Calculated properties

Q: What does r²SCAN give for Ir on Y's site in rhombohedral YOF [R-3m]?
A: The shortest Ir–O bond length, q = +1 is 1.97 Å, the Δr(Ir) from the lattice site, q = +1 is 0.23 Å, the shortest Ir–O bond length, q = 0 is 1.89 Å, the Δr(Ir) from the lattice site, q = 0 is 1.03 Å, the shortest Ir–O bond length, q = -1 is 1.98 Å and the Δr(Ir) from the lattice site, q = -1 is 1.08 Å.